DFT results

HSE06+SOC run on In0.3125Ga0.6875As/Al0.125Ga0.875As0.75Sb0.25 on GaAs(001) finished: Ec(Al₀.₁₂₅Ga₀.₈₇₅As₀.₇₅Sb₀.₂₅) - Ec(In₀.₃₁₂₅Ga₀.₆₈₇₅As) = 0.422 eV, Ev(In₀.₃₁₂₅Ga₀.₆₈₇₅As) - Ev(Al₀.₁₂₅Ga₀.₈₇₅As₀.₇₅Sb₀.₂₅) = -0.202 eV, theoretical Eg(In₀.₃₁₂₅Ga₀.₆₈₇₅As) = 0.878 eV, theoretical Eg(Al₀.₁₂₅Ga₀.₈₇₅As₀.₇₅Sb₀.₂₅) = 1.10 eV
r2SCAN+rVV10 run on fcc Ag(111) on a SiC(110) (F-43m) substrate finished: closest atomic contact across the interface = 2.26 Å, interface dipole barrier = -0.617 eV
r2SCAN+rVV10 run on tetragonal Ni₃P(100) on a tetragonal BiOCl(001) substrate (remark: this method failed a lab check: work of separation) finished: separation work = 0.667 J/m²
r2SCAN+rVV10 with HSE06 band edges run on cubic BaSnO₃(100) covered by tetragonal Ba₂PbO₄(001) finished: Ev(Ba₂PbO₄) - Ev(BaSnO₃) = 0.164 eV, Ec(Ba₂PbO₄) - Ec(BaSnO₃) = -0.0107 eV
r2SCAN+rVV10 run on cubic AlP(110) on a hexagonal WSe₂(0001) substrate finished: separation work = 0.241 J/m², closest atomic contact across the interface = 3.43 Å, interface dipole barrier = 0.0583 eV
r2SCAN+rVV10 with HSE06 band edges run on Pa-3 PtAs2(100) on Fdd2 Ba3P4(100), fit 2 finished: Ec(PtAs₂) - Ec(Ba₃P₄) = -0.332 eV
r2SCAN meta-GGA run on MnNi3Ge2 [P21/m], (10-1) surface finished: workfunction = 4.6 eV
r2SCAN+rVV10 run on L12 Ni₃Si(110) on a cubic YPd₃(110) substrate, coincidence cell 3 finished: separation work = 3.79 J/m², closest atomic contact across the interface = 2.37 Å, Φ(Ni₃Si) − Φ(YPd₃) = -0.267 eV
r2SCAN+rVV10 run on cubic SrS(100) on a cubic Y₃Al₅O₁₂(100) substrate finished: separation work = 0.908 J/m², closest atomic contact across the interface = 2.25 Å, interface dipole barrier = -0.361 eV
r2SCAN+rVV10 run on cubic SrTiO₃(100) on a rock-salt KF(100) substrate finished: separation work = 1.66 J/m², closest atomic contact across the interface = 2.12 Å, interface dipole barrier = 2.51 eV
r2SCAN+rVV10 run on L12 NbRh₃(110) on a monoclinic ZrSe₃(001) substrate finished: closest atomic contact across the interface = 2.47 Å, interface dipole barrier = -0.447 eV
r2SCAN meta-GGA run on Nb₃Mo gate on a-Al₂O₃ (remark: a learned potential made the glass) finished: work function of the separated electrode = 3.83 eV, work of separation W_sep without relaxation = 2.78 J/m²
r2SCAN+rVV10 with HSE06 band edges run on trigonal GeO₂(10-10) covered by HfO₂(011) (Pbca) finished: Ev(HfO₂) - Ev(GeO₂) = 0.659 eV, Ec(HfO₂) - Ec(GeO₂) = 1.24 eV
r2SCAN+rVV10 run on Fm-3m Pt(100) on Fm-3m BaO(100), fit 2 finished: closest atomic contact across the interface = 2.11 Å, interface dipole barrier = 3.70 eV
r2SCAN+rVV10 run on fcc Pt(111) on a 4H SiC(11-20) substrate finished: closest atomic contact across the interface = 2.11 Å, interface dipole barrier = 0.338 eV
r2SCAN meta-GGA run on Sr₃Ta gate on a-HfO₂ (remark: a learned potential made the glass; this method failed a lab check: effective work function on HfO₂) finished: Φm,eff = 3.30 eV